DFT results

crystal, space group, method, electronic DOS in a window of about ±0.2 eV centered on the Fermi energy [states/eV per atom]
Cu3ZnGa2, No. 123, r2SCAN+SOC, 0.212